1. the reactant complex of the gas-phase abstraction MoHCp(CO)3 + H → MoCp(CO)3 + H2, doublet: PW6B95-D3(BJ)//ωB97X-D3(BJ) (remark: not checked against measurements) ΔH_298 with respect to the isolated reactants -1.1 kJ mol⁻¹
2. complex of Cu(SiCl3) with SiCl4 resulting from gas-phase silyl group transfer between CuCl and Si2Cl6, multiplicity = 1: r²SCAN-D4//ωB97X-D3(BJ) (remark: not checked against measurements) ΔH_298 with respect to the isolated reactants -114.0 kJ mol⁻¹
3. product complex of the gas-phase silylation Nb(N(CH3)2)5 + SiH4 → Nb(N(CH3)2)4(SiH3) + HN(CH3)2, multiplicity = 1: PBE0-D3(BJ)//ωB97X-D3(BJ) (remark: not checked against measurements) ΔH_298 with respect to the isolated reactants 13.3 kJ mol⁻¹
4. the reactant complex of the gas-phase reaction Al(CH3)3 + SiH3OSiOSiH3 → Al(Si(CH3)(OSiH3)2)(CH3)2, singlet; second reactant: a molecular model of a twofold Si, which is a silylene; surface modeled: silica: ωB97M-V//ωB97X-D3(BJ) (remark: not checked against measurements) ΔH_298 with respect to the isolated reactants -61.6 kJ mol⁻¹
5. In(CH3)2Cl···SiH2ClCH3 product complex formed by gas-phase ligand exchange between In(CH3)3 and SiH2Cl2, multiplicity = 1: PBE0-D3(BJ)//ωB97X-D3(BJ) (remark: not checked against measurements) ΔH_298 with respect to the isolated reactants -112.4 kJ mol⁻¹
6. product complex of the gas-phase ligand exchange TiI4 + Al(N(CH3)2)3 → Ti(N(CH3)2)I3 + Al(N(CH3)2)2I, multiplicity = 1: ωB97M-V//ωB97X-D3(BJ) (remark: not checked against measurements) ΔH_298 with respect to the isolated reactants -171.2 kJ mol⁻¹
7. intermediate of the gas-phase ligand exchange Ir(acac)(CO)2 + BCl3 → IrCl(CO)2 + BCl2OC(CH3)(CHC(CH3)(O)), singlet, with both the old and the new bonds; acac: acetylacetonate: r²SCAN-D4//ωB97X-D3(BJ) (remark: not checked against measurements) ΔH_298 with respect to the isolated reactants -7.4 kJ mol⁻¹
8. pre-reaction complex of the gas-phase ligand exchange NbI5 + SiH3N(CH3)2 → Nb(N(CH3)2)I4 + SiH3I, multiplicity = 1: r²SCAN-D4//ωB97X-D3(BJ) (remark: not checked against measurements) ΔH_298 with respect to the isolated reactants -27.6 kJ mol⁻¹
9. MoOF4···SiF2 reactant complex on the gas-phase insertion pathway to MoO(SiF3)F3, multiplicity = 1: r²SCAN-D4//ωB97X-D3(BJ) (remark: not checked against measurements) ΔH_298 with respect to the isolated reactants -35.1 kJ mol⁻¹
10. GaF3···SiCl2 reactant complex on the gas-phase insertion pathway to Ga(SiCl2F)F2, multiplicity = 1: PW6B95-D3(BJ)//ωB97X-D3(BJ) (remark: not checked against measurements) ΔH_298 with respect to the isolated reactants -134.1 kJ mol⁻¹
11. prereaction complex for gas-phase formation of MoO(HCOO)F3 and HF from MoOF4 and HCOOH by protonolysis, multiplicity = 1: ωB97M-V//ωB97X-D3(BJ) (remark: not checked against measurements) ΔH_298 with respect to the isolated reactants -77.2 kJ mol⁻¹
12. the reactant complex of the gas-phase abstraction AlH(CH3)2 + Cl → Al(CH3)2 + HCl, doublet: PBE0-D3(BJ)//ωB97X-D3(BJ) (remark: not checked against measurements) ΔH_298 with respect to the isolated reactants -200.6 kJ mol⁻¹